Calculated properties

Ta at the coincidence interface of Cu(111) with Ta-terminated trigonal Ta2N(0001), one solute atom per 0.72 nm², matched at 13:9 surface cells, rotated by 13.9°, Ta2N strained by -1.2% and -1.2% | GGA-PBEsol (remark: the same calculation in r2SCAN missed its lab check; an idealized interface, with no sites tried inside the Ta2N; the conductor would break within itself first) | Rice-Wang change in work of separation per solute atom, solute on the Cu fracture surface (negative if embrittling) 0.35 eV
gas-phase dissociation WOCl4(thf) → WCl4(thf) + O, thf: tetrahydrofuran | r²SCAN-D4//ωB97X-D3(BJ) (remark: not checked against measurements) | bond cleavage energy at 0 K 6.25 eV
pristine (-111) facet of m-HfO2, Cl atom (bonded to Hf of the surface) of the adsorbed product of the step SiCl3* → SiCl2* + Cl* (earlier: Si2Cl6 dissociates at its bond to SiCl3; SiCl3 = trichlorosilyl), coverage 0.76 per nm² | PBEsol ΔSCF on r²SCAN+rVV10 geometries (remark: its lab check passed, but had no case like this; the product may have lower forms) | Cl 2p3/2 binding energy (referenced to the vacuum level of the adsorbate-free surface, calibrated to one measured line) 203.14 eV
Al3Sc (space group Pm-3m), randomly distributed substitutional In on Al sites, 5.8 per 100 lattice sites, or 8% of the Al sites | GGA-PBEsol | d_min(In–In) 2.95 Å | shortest In–Sc distance 2.89 Å | shortest In–Al distance 2.90 Å | d_min(Sc–Sc) 3.99 Å | shortest Sc–Al distance 2.83 Å | d_min(Al–Al) 2.78 Å
amorphous phase of In-Ga-Zn-O with 4:1:1 cation stoichiometry, In atom (neighbours O at 2.09, 2.13, 2.14 and 2.19 Å; H at 1.95 Å; nearest metal In at 3.15 Å; 1.95 Å from the defect) at an O vacancy holding two H (charge +2; as one H on metal and a hydroxyl; the missing O was bonded to 3 In and 1 Zn; nearest metals In at 2.1 Å, In at 2.3 Å, Zn at 2.3 Å, In at 2.6 Å and Ga at 3.3 Å) | HSE06 on r²SCAN geometries (remark: such values missed their lab check, which had only other elements; a learned potential made the glass) | ¹¹⁵In NQCC (C_Q) 299 MHz | η (EFG) 0.44
Si(100)-(2×1) with coadsorbed NH2 and H (one pair per dimer, all NH2 along one edge of the dimer row), band of the bend of NH bonded to Mo and Si (the lower in wavenumber of 2 such; one mode per cell) at the reacting site after the step N-H* + MoO2Cl2 → N-MoO2Cl* + HCl, 1.2 nm² cell | GGA-PBEsol (remark: not checked against measurements; the product may have lower forms) | IR intensity per cell with the field normal to the surface 0.4 km/mol
reactant complex of the gas-phase protolysis Cu(dmap)2 + H2O2 → Cu(dmap)(OOH) + Hdmap, doublet; Hdmap: 1-dimethylamino-2-propanol, dmap: 1-dimethylamino-2-propoxide | ωB97M-V//ωB97X-D3(BJ) (remark: not checked against measurements) | enthalpy relative to the separated reactants at 298 K -64.8 kJ/mol
m-O2Zr, Ga_Zr, net spin 2 μB at charge +1 and 1 μB at charge 0, in a metastable form at charge 0 | HISS (remark: the same atoms are lower as another defect; such values missed their lab check) | photon energy of vertical emission on electron capture at charge +1, if radiative 3.34 eV
AbbA BccB bilayer of GaSe-type In2SeTe with an Te/Te interface, atomic planes Se-In-In-Te-Te-In-In-Se from the bottom, sites lettered from the bottom, anions in capitals | r²SCAN+rVV10 (remark: not checked against measurements) | interlayer spacing d (between the facing atomic planes) 3.429 Å | Δφ (electrostatic potential in vacuum, above minus below) -27.7 mV | interlayer shear phonon frequency with the layers treated as rigid 11.5 cm^-1 | layer-breathing phonon frequency with the layers treated as rigid 20.6 cm^-1 | V_top − V_bottom (mean electrostatic potential at each layer's atoms) -27.9 mV | transferred electron density Δn (bottom layer → top layer) 0.83 ×10¹² cm⁻²
3C-CSi (space group F-43m), Fe_Si, charge +2, 2 unpaired electrons, no free-carrier scattering, 1e20 defects/cm³ | HSE06 (partly with r²SCAN force constants) + T-matrix and Boltzmann transport (remark: the same calculation in r2SCAN missed its lab check on dopants that give free carriers; the defect's scattering is probably a little low; leaves out scattering by the defect's spin or reorientation; may not be converged in the phonon mesh; from a small supercell, whose images affect the defect strongly) | lattice thermal conductivity at 300 K with a boundary scattering length of 20 nm 29.5 W/(m K) | lattice thermal conductivity at 300 K with a boundary scattering length of 100 nm 63.8 W/(m K) | lattice thermal conductivity at 300 K with a boundary scattering length of 1000 nm 116 W/(m K)
Hf at the bcc Mo Σ13 (431)[-111] symmetric tilt boundary, one solute atom per 1.01 nm² | RPBE (remark: the same calculation in r2SCAN missed its lab check) | E_seg at the most favorable segregation site, relative to a substitutional site in bulk Mo (negative if bound) -0.71 eV
amorphous Si2N2O terminated with 1.7 NH2, 3.4 OH and 3.4 NH groups per nm², etch step (*NH)(*O)Si(OH)2 + H2O(g) → (*NH)Si(OH)3 + *OH (H2O breaking the Si-O back bond, with a neighbouring group of the surface as the proton's relay; once the site has reacted with 1 H2O), at the Si that starts bonded to O at 1.62, O at 1.63, O at 1.66 and N at 1.71 Å, whose 1.66 Å bond breaks, 1.18 nm² cell | r²SCAN+rVV10 (remark: its edge-sharing tetrahedra may be unusually reactive; one patch of a glass that a learned potential made; one site of one small amorphous model; the surface is metastable, as it has a lower form) | newly formed Si–O bond distance in the product state 1.64 Å | newly formed N–H bond distance in the product state 1.01 Å | newly formed O–H bond distance in the product state 0.99 Å
amorphous phase of In-Ga-Zn-O with 1:3:2 cation stoichiometry, Zn atom (bonded to 4 O; 2.52 Å from the defect) at an O vacancy holding two H (charge +2; as one H on metal and a hydroxyl; the missing O was bonded to 2 Ga and 2 Zn; nearest metals Zn at 1.5 Å, Ga at 1.9 Å, Zn at 2.2 Å, Ga at 2.3 Å and Ga at 3.3 Å) | r2SCAN meta-GGA (remark: such values missed their lab check; a learned potential made the glass) | C_Q (e²qQ/h) of ⁶⁷Zn 15.0 MHz | η (EFG) 0.46
N monomer on Al(110) | transition-state theory on r²SCAN+rVV10 (remark: this method missed its lab check on barriers) | k_hop per path along the easiest direction (T = 25 °C) 0.56 s⁻¹ | k_hop per path along the easiest direction (T = 100 °C) 270 s⁻¹ | k_hop per path along the easiest direction (T = 250 °C) 300000 s⁻¹ | k_hop per path along the easiest direction (T = 400 °C) 1.5e+07 s⁻¹
Al-doped antipolar orthorhombic Pbca Hf0.5Zr0.5O2 with 12.5% Al on the cation sites and 3.12% charge-compensating O vacancies on the O sites, clamped to the polar phase's (111) plane at +2% biaxial strain, in its own lowest orientation, one quasi-random Hf14Zr14Al4O62 cell | HSE06 on r²SCAN+rVV10 geometries (remark: not checked against measurements) | theoretical VBM–CBM gap (counting any defect levels) 5.39 eV
β-Si3N4(0001) (6.0 NH2/nm², 6.0 NH/nm²), Si atom (in Cl4H3N2Si2; bonded to 3 Cl and Si) of the adsorbed product of the step N-Si(SiCl3)Cl2* + N2H4 → N-Si(SiCl3)Cl(NHNH2)* + HCl (earlier: Si2Cl6 binds at N-H and loses Cl as HCl; SiCl3 = trichlorosilyl), coverage 0.67 per nm² | r²SCAN ΔSCF on r²SCAN+rVV10 geometries (remark: not checked against measurements; the product may have lower forms) | ΔBE(Si 2p3/2) vs. Si bonded to 3 Cl and Si in Si2Cl6(g) -1.93 eV | initial-state Si 2p3/2 binding energy shift with respect to Si bound to 3 Cl and another Si in gaseous Si2Cl6 -1.09 eV | final-state contribution to the Si 2p3/2 core-level shift relative to Si bonded to 3 Cl and Si in gas-phase Si2Cl6 -0.84 eV
luzonite-type Ga0.75Al0.25As, N_As, an ordered alloy | r2SCAN meta-GGA | QTAIM charge of the N atom with the defect in the 0 charge state -1.76 e
orthorhombic Pmc2₁ MgZnO2 with Ga at 1.3×10²¹ cm⁻³ on 6.25% of Mg sites, ordered alloy, periodic array of neutral dopants, at the undoped r2SCAN lattice, no spin-orbit coupling | TASK on r²SCAN geometries (remark: the same calculation in HSE06 missed its lab check) | Burstein–Moss shift ΔE_BM (undoped host, rigid bands, same electron concentration) 1.032 eV | electron optical mass (pristine host, rigid-band model, same carrier concentration) 0.515 m₀ | unscreened Drude plasma frequency of the pure host with equivalent rigid-band electron doping 1.88 eV
hexagonal La2O3, Co_La, charge +1, spin 5/2, about C3v symmetry, nucleus: La with 7 O at 2.34 to 2.82 Å, 5.34 Å from the atom with the most spin | HSE06 hybrid DFT (remark: hardly checked against measurements for such a metal; the isotropic part lacks core polarization) | lanthanum-139 principal hyperfine constant closest to zero -0.25 MHz | lanthanum-139 principal hyperfine constant A_2 (second largest in magnitude) -0.65 MHz | largest-magnitude principal value of the HFC tensor A(¹³⁹La) -0.65 MHz
hydroxylated α-Al2O3(0001), with 15.3 bridging OH per nm², reaction O-H* + B(NMe2)3 → O-B(NMe2)2* + HNMe2 (first ligand exchange), 1.37 nm² cell | rev-vdW-DF2//r²SCAN+rVV10 (remark: not checked against measurements) | adsorption energy E_ads of the reactant (negative = exothermic) -0.69 eV | energy of reaction ΔE_r (reactants and products both separated) 0.39 eV | ΔE_rxn (separated reactants → separated products, best site found) 0.15 eV | ΔE (separated reactants → adsorbed products, before desorption) -0.09 eV | desorption energy E_des of the gaseous product 0.48 eV
Ir(cyclo[CCH2CH2CHCHCH2CH2CH])(MeCp) adsorbed on Ir(111) precovered with 3.7 N per nm², 1.61 nm² cell | RPBE//rev-vdW-DF2 (remark: the same calculation in rev-vdW-DF2 missed its lab check on clean surfaces; an adsorbate's ring lies on the surface, and has nearly left its metal) | formation energy, ΔE_form, using solid Ir, CH4 gas and H2 gas as references 17.31 eV | change in adsorbate binding energy from the clean surface (positive = weakened, negative = strengthened) 0.82 eV
α-cristobalite SiO2(101) surface with a single-silanol density of 4.9 nm⁻², reaction O-Mn(iPr-amd)* + N2H4 → O-Mn(NHNH2)* + HiPr-amd (co-reactant's ligand exchange; following O-H* + Mn(iPr-amd)2 → O-Mn(iPr-amd)* + HiPr-amd; the grafted Mn is bonded to one O and one OH of the surface; iPr-amd = N,N'-diisopropylacetamidinato), 1.63 nm² cell | transition-state theory on ωB97M-V//r²SCAN+rVV10 (remark: r2SCAN+rVV10 missed its lab check on barriers; a barrierless path may exist; a lower path may exist; the products lie above the transition state) | log10 of the rate in s⁻¹ per unoccupied site for gas-phase reactant at 1 Torr crossing the barrier at 200 °C 3.6 | log10 of the rate in s⁻¹ per unoccupied site for gas-phase reactant at 1 Torr crossing the barrier at 300 °C 3.1 | log10 of the rate in s⁻¹ per unoccupied site for gas-phase reactant at 1 Torr crossing the barrier at 400 °C 2.8 | log10 k_ads→TS (k in s⁻¹) at 100 °C 2.5 | log10 k_ads→TS (k in s⁻¹) at 200 °C 4.7 | log10 k_ads→TS (k in s⁻¹) at 300 °C 6.1
gas-phase oxidative addition of HF to RhCl(PF3) to form RhHClF(PF3) | transition-state theory with Eckart tunneling on ωB97M-V//ωB97X-D3(BJ) (remark: this method missed its lab check on rates; needs a change of spin, so may be far slower; another path, which needs no crossing of spins, may set the rate; may be far slower at low pressure) | log10 of the per-collision reaction probability for the singlet pathway at 100 °C in the high-pressure limit -9.1 | log10 of the per-collision reaction probability for the singlet pathway at 200 °C in the high-pressure limit -8.1 | log10 of the per-collision reaction probability for the singlet pathway at 300 °C in the high-pressure limit -7.4 | log10 of the per-collision reaction probability for the singlet pathway at 400 °C in the high-pressure limit -6.9
Si0.5Ge0.5(100) with each dimer bearing OH at its Si end and H at its Ge end, on alternating sides from dimer to dimer along the row, band of the torsion of CH3 bonded to N (mixed with the skeletal bend at Hf bonded to three N and O; 2 modes per cell) at the reacting site after the step O-H* + Hf(NMe2)4 → O-Hf(NMe2)3* + HNMe2, 1.2 nm² cell | rev-vdW-DF2 (remark: one random arrangement of the alloy; the product may have lower forms) | mean harmonic wavenumber weighted by IR intensity 293 cm^-1
thermal ALD of Rh on Rh(211) from [RhCl(PF3)2]2, then CH3OH, doses: 10 Pa for 2 s then 100 Pa for 10 s, with 5 s purges | a mean-field microkinetic model on RPBE//rev-vdW-DF2 (worse than guessing on published processes) (remark: this model missed its lab check; every site acts as a step edge in the model; no growth of Rh; that may be false, as this functional puts deposition too far uphill) | net Rh atom uptake per ALD cycle at 200 °C 0.015 atoms/nm²
bare (0001)-oriented Ru, band of the rock of CH3 bonded to N (mixed with the antisymmetric deformation of CH3 bonded to N; the highest in wavenumber of 4 such; 5 modes per cell) at the reacting site after the step Ta(NMe2)5 → Ta(NMe2)4* + NMe2*, 1.0 nm² cell | r²SCAN+rVV10 (remark: the product may have lower forms) | band composition (share of the assigned motion) 74 %
Ni(CH2CHCH2)* → Ni* + CH2CHCH2* on the Ni(111) surface | rev-vdW-DF2 (remark: this method puts whole depositions too far uphill) | energy change of the surface reaction, each species adsorbed on its own 0.11 eV
Ti on the Al site at the coincidence interface between RhAl(110) and O-terminated α-quartz SiO2(0001), substituting on the most open Al site, one solute atom per 1.25 nm², matched at 10:6 surface cells, rotated by 0°, SiO2 strained by 0.9% and -1.1% | r2SCAN meta-GGA (remark: not checked against measurements; an idealized interface, with no sites tried inside the SiO2; the partner has distorted) | bulk-to-segregation-site energy difference for the solute, substitutional in bulk RhAl as reference (negative = exothermic segregation) -0.70 eV
C on Si's site near the interface of nitrided SiO2 on the polar faces of 4H-SiC, 0.7 Å into the 4H-SiC from interface 1, the Si face, (0001), of 4H-SiC against nitrided SiO2, at a site bonded to 3 C + 1 N | HSE06 hybrid DFT (remark: one site in one model) | net spin magnetic moment in charge state -2 0.00 μ_B | nearest-neighbour distance of the C atom (C–C), q = -2 1.601 Å | Q(C) from IAO analysis, charge state -2 -0.26 e
amorphous In2O3, O atom (bonded to 4 In; 2.68 Å from the defect) at an O vacancy (charge +2; the missing O was bonded to 4 In; nearest metals In at 2.3 Å, In at 2.5 Å, In at 2.5 Å, In at 2.7 Å and In at 3.7 Å) | r2SCAN meta-GGA (remark: not checked against measurements; a learned potential made the glass; without the cell's charged background, about 0.2 eV higher per unit of positive charge; with the core hole its sign may differ) | O 1s binding energy shift without final-state effects, relative to the O average in the defect-free film 0.76 eV | O 1s binding energy shift without final-state effects, relative to the same atom in the absence of the defect 0.32 eV
La2Si2O7 (amorphous), reaction La-O + NH3 → La-NH2 + H-O of one molecule with one La-O bond, at the bond with the lowest transition state found | PBE0-D3(BJ) on r²SCAN+rVV10 geometries (remark: barely checked against measurements; a learned potential made the glass; probably about 0.2 eV too low, to judge by coupled cluster on molecules; the search is unsure in glasses with a metal; the attacked bond doesn't fully break) | ΔE‡ relative to the molecule's lowest minimum beside the bond 1.11 eV
wurtzite GaN (space group P63mc), Ag on Ga's site, charge +1, spin 3/2, about C3v symmetry, nucleus: N with 3 Ga at 1.95 to 1.96 Å and 1 Ag at 2.14 Å, 2.14 Å from the atom with the most spin, mean of 4 alike | HSE06 hybrid DFT | isotropic part of the nitrogen-14 hyperfine tensor 8.20 MHz | ¹⁴N anisotropic hyperfine constant b (A∥ = a + 2b) 7.46 MHz | ¹⁴N NQCC 2.91 MHz | quadrupole asymmetry parameter 0.01 | net unpaired spin inside the atomic Voronoi polyhedron 0.514 electrons | site-projected net spin of s character (PAW sphere) 0.015 electrons